DFT results

Within DFT (r2SCAN), CaMnPF (space group P4/nmm, no. 129) is found to have a shear modulus of 41 GPa and a Young's modulus (Y) of 103 GPa.
Within r2SCAN+rVV10, cadmium diphosphide (space group I4_122, no. 98) is found to have a magnetic moment per atom of 0.00 μ_B/atom.